Simulation summary

Within PBEsol, a neutral Al vacancy (next to 9 Al and 3 Zn) in Zn2Ga3Al6 (R-3m) (44-atom cell) is found to have a density of states N(E) averaged over approximately E_F ± 0.4 eV of 0.384 states/eV per atom.
Within SevenNet-l3i5 (machine-learned potential), orthorhombic Ru₆Ti₅Sb (001) (Immm) (13.0 Å thick film) is found to have a γ_surf of 2.3 J m⁻².
orthorhombic InZn₂AgSr (Imm2) was studied in r2SCAN, where its unit cell dimension a equals 4.429 Å, its unit-cell parameter b equals 4.441 Å, its cell length c equals 11.53 Å, its density ρ equals 6.459 g/cm^3, its average nearest-neighbor distance ⟨d_NN⟩ equals 2.791 Å and its shortest interatomic distance equals 2.601 Å.
monoclinic ZnCu₂SiSSe₃ (Cm) was studied in PET-OMat-S (machine-learned potential), where its enthalpy of formation equals -0.4 eV per atom.
Within PBEsol, rhombohedral NiCo₂Nb (0001) (R3̄m) (12.3 Å thick film) is found to have an average nearest-neighbor distance ⟨d_NN⟩ of 2.478 Å, a vertical distance between the film's topmost and bottommost nuclei of 10.31 Å and a shortest interatomic distance of 2.419 Å.
Within optB86b-vdW, P at the Sb position (P_Sb) in monoclinic SnVHf₁₀Sb₄ (C2) (1 out of 8) is found to have a density of states N(E) averaged over approximately E_F ± 0.4 eV of 0.816 states/eV per atom.
Within HSE06, S substituting for Cl in Rb4AuI2Cl (P2/m) (1 in 4) is found to have a unit cell dimension a of 8.745 Å, a unit-cell parameter b of 5.099 Å, a cell length c of 8.841 Å, an average distance from the dopant site to its 6 nearest neighbors of 3.523 Å and a change in average atomic volume of 0.554 %.
The (100) surface of Y2ZrP3 (I4/mmm) (5.8 Å film) was studied in HSE06, where its calculated energy gap equals 0.0 eV.
FeCo4Pd3B8 (P1) was studied in PBEsol, where its enthalpy of formation equals -0.2 eV per atom.
Within r2SCAN, a slab cut parallel to the (112̄0) plane of InZr₂N (thickness: approx. 10 Å, indexing: ordered cell, substitution: Al for outermost In) is found to have a density of states N(E) averaged over approximately E_F ± 0.2 eV of 0.455 states/eV per atom.
Within PBEsol, the (100) surface of CdZn4Se4Te (I-4m2) (6.2 Å film) is found to have a γ_surf of 0.4 J m⁻².
Within r2SCAN, H at the O position (H_O) in delafossite CuLaO₂ (R3̄m) (1 out of 16) is found to have a unit cell dimension a of 3.888 Å, a cell length c of 16.52 Å, an average distance from the impurity site to its closest neighbour of 1.497 Å and a change in average atomic volume of -0.348 %.